Computed values

Fe2CoSe2S (#59) was studied in r²SCAN, where its average volume per atom equals 20.9 Å3/atom.